First-principles data

Within r²SCAN+rVV10, an M-phase (P21/c) Hf0.5Zr0.5O2 (110) film with 8 layers of metal ions and vacuum on both sides (alternating Hf/Zr layers, 3 substitution(s) of 2 F for one O per 38 Å² cell on each side) (remark: not checked against measurements) is found to have a mean bond length of F bound to 1 cation (at the face with the higher vacuum level) of 1.88 Å, a mean Bader charge of F bound to 1 cation (at the face with the higher vacuum level) of -0.65 e, a mean bond length of fluorine with 2 cation neighbours on the face of higher vacuum level E_vac of 2.15 angstrom, an average Bader charge of F bonded to 2 cations at the surface with the higher vacuum level of -0.75 e, a mean bond length of oxygen with 3 cation neighbours on the face of higher vacuum level E_vac of 2.08 angstrom and an average Bader charge of O bonded to 3 cations at the surface with the higher vacuum level of -1.28 e.